DFT results

GaP(110) (F-43m) grown on CuBr(110) (F-43m); r2SCAN+rVV10; work of separation: 1.13 J/m²; minimum distance across the interface: 2.17 Å; interface dipole Δ: 0.02 eV